Computed values

Task: estimate the r2SCAN meta-GGA result for BaGaGe (P6_3/mmc, no. 194).
Answer: calculated electronic band gap 0.0 eV

Q: What does r2SCAN meta-GGA give for interstitial Zn in GaZr4N3 (P63/mmc)?
A: The interstitial zinc binding energy is -0.11 eV, the intercalation voltage for one added Zn atom is -0.06 V, the volume occupied by a single inserted Zn atom is 8.0 Å3 and the M_tot(host cell + one Zn atom) − M_tot(host cell) is 0.00 μ_B.

Task: estimate the r2SCAN meta-GGA result for the (114) surface of Mn2Fe3Ge (I41/amd).
Answer: γ_surf 1.8 J m⁻²

Task: estimate the r²SCANh result for Sn3GeO5 (Cc, no. 9) (ISPIN = 1).
Answer: ΔHf -1.5 eV per atom

Task: estimate the r2SCAN meta-GGA result for Zr2PS2 (R-3m, no. 166).
Answer: calculated electronic band gap 0.0 eV

Task: estimate the r²SCAN+rVV10 result for Li2MgGeTe4 (I-4, no. 82).
Answer: average volume per atom 31 Å³ per atom

Task: estimate the r²SCAN+rVV10 result for Sr2AlSbO6 (Fm-3m).
Answer: average volume per atom 12 Å³ per atom

Q: What does r2SCAN meta-GGA give for cubic barium zirconate (Pm-3m, no. 221)?
A: The self-trapping energy EST of a hole is 0.35 eV, the energy of the self-trapped hole level above the valence band maximum is 1.34 eV and the depth of the self-trapped hole level on O is 1.34 eV.

Task: estimate the an optimally tuned hybrid with spin-orbit coupling result for Bi4Ta2O11 (P-1, no. 2).
Answer: calculated electronic band gap 4.0 eV

Task: estimate the r2SCAN meta-GGA result for the Ti2Be3Zn(20-23) surface (P6_3/mmc, no. 194).
Answer: γ_surf 2.4 J m⁻²

Q: What does HSE06 hybrid DFT give for MgZrN2 (I4_1/amd, no. 141)?
A: The ΔHf is -1.5 eV per atom.

Task: estimate the r2SCAN meta-GGA result for Ba3Al5 (P6_3/mmc, no. 194) (ISPIN = 1).
Answer: average volume per atom 30 Å³ per atom

Q: What does r²SCAN+rVV10 give for Cs2Hg3Se4 (Ibam)?
A: The ΔHf is -0.8 eV per atom.

Q: What does r2SCAN meta-GGA give for CaPdCu (Imma, no. 74)?
A: The K0 is 90 GPa.

Q: What does r²SCAN+rVV10 give for K2CdSiS4 (C2)?
A: The magnetic moment per atom is 0.0 μ_B/atom.

Task: estimate the r2SCAN meta-GGA result for the Ti4CrBi2(210) surface (I4/mcm, no. 140).
Answer: γ_surf 1.3 J m⁻²

Q: What does r2SCAN meta-GGA give for orthorhombic LaGaO3 (Pnma)?
A: The magnetic moment per atom is 0.0 μ_B/atom.

Q: What does r2SCAN meta-GGA give for Ag2CdGeS4 (Pmn2_1, no. 31)?
A: The mass density is 4.77 g/cm³, the formation energy ΔEcp relative to the most competing phases is -10 meV/atom and the atomisation energy per atom is 3.24 eV per atom.
Experimentally, it has a density of 4.8334 g/cm³ (orthorhombic, Pmn2_1, X-ray density).

Q: What does r²SCAN+rVV10 give for Pb31FeSe32 (Fmm2, no. 42)?
A: The mass density is 8.13 g/cm³, the formation energy ΔEcp relative to the most competing phases is 16 meV/atom, the atomisation energy per atom is 3.58 eV per atom and the electronic DOS g(EF) is 0.00 per eV per atom.

Task: estimate the r²SCAN+rVV10 result for SbTe (Fm-3m) (remark: with most of the surface rearranged).
Answer: elongation of the equilibrium crystal shape 1, flatness of the equilibrium crystal habit 1, area-weighted mean surface energy from the Wulff construction 0.197 J m⁻², energy of formation for a particle 5 nanometres in size 0.078 eV per atom and sphericity of the Wulff shape 0.96

Q: What does r²SCAN+U+rVV10 give for the (102) face of CrO2 (chromium dioxide) (Pnma, no. 62)?
A: The γ_surf is 1.0 J m⁻².

Q: What does r²SCAN+rVV10 give for a neutral Cd vacancy in Mg3CdS4 (I-42m)?
A: The change in total cell magnetization due to one vacancy is 2 μ_B.

Task: estimate the r2SCAN meta-GGA result for TiZn3Ga3 (R-3m, no. 166) (remark: with most of the surface rearranged).
Answer: elongation of the equilibrium crystal shape 1, flatness of the equilibrium crystal habit 1.18, surface area fraction of the dominant form on the equilibrium crystal shape 48 %, area-weighted mean surface energy from the Wulff construction 1.16 J m⁻², energy of formation for a particle 5 nanometres in size -0.062 eV per atom and sphericity of the Wulff shape 0.93

Q: What does the study of doping limits (r²SCAN, against HSE06's band edges) give for BeCdSi2Sb4 (I-4)?
A: The n-type Fermi-level pinning position below the conduction band edge is 0.476 eV and the p-type Fermi-level pinning energy above the valence-band maximum is 0.00 eV.

Q: What does r2SCAN meta-GGA give for the HfPtZn(210) surface (Pnma, no. 62)?
A: The WF is 4.2 eV.

Task: estimate the r²SCAN, against HSE06's band edges result for Ag on Ca's site in Ca2Nb2O7 (P21).
Answer: donor level below the CBM 3.22 eV, acceptor transition level relative to the valence band maximum 1.96 eV, ionisation energy of the defect's deepest level with respect to the closer band edge 1.96 eV, defect emission peak energy 1.56 eV and classical carrier capture barrier ΔEb 0.56 eV

Q: What does a learned potential, on slabs that it relaxed and DFT didn't give for BaMn3O6 (C2/m, no. 12)?
A: The mean surface energy γ of the equilibrium morphology (slabs relaxed by ML force field, not by DFT) is 0.932 J m⁻², the fractional contribution of the dominant facet family to the Wulff surface area, using MLFF-relaxed rather than DFT-relaxed slabs is 16 %, the Wulff shape flatness (MLIP-relaxed slabs, no DFT relaxation) is 1.12, the equilibrium morphology elongation (slabs optimised with an ML potential, not with DFT) is 1.15 and the equilibrium morphology sphericity (slabs optimised by ML potential, not by DFT) is 0.92.

Q: What does r2SCAN meta-GGA give for Nd5Se2S2 (R-3m, no. 166)?
A: The ΔHf is -1.9 eV per atom.

Q: What does r2SCAN meta-GGA give for Co6Ga5Ge (Cmmm, no. 65)?
A: The K0 is 187 GPa.

Task: estimate the r²SCAN+rVV10 result for NdDy3 (P6_3/mmc, no. 194).
Answer: K0 40 GPa

Q: What does a learned potential, on slabs that it relaxed and DFT didn't give for Sr3Bi2O (Cmcm, no. 63)?
A: The mean surface energy γ of the equilibrium morphology (slabs relaxed by ML force field, not by DFT) is 0.613 J m⁻², the fractional contribution of the dominant facet family to the Wulff surface area, using MLFF-relaxed rather than DFT-relaxed slabs is 22 %, the Wulff shape flatness (MLIP-relaxed slabs, no DFT relaxation) is 1.21, the equilibrium morphology elongation (slabs optimised with an ML potential, not with DFT) is 1.02 and the equilibrium morphology sphericity (slabs optimised by ML potential, not by DFT) is 0.95.

Q: What does HSE06 hybrid DFT give for LiSrPrTeO6 (Cm, no. 8) (remark: 4f levels left out)?
A: The calculated electronic band gap is 5.6 eV.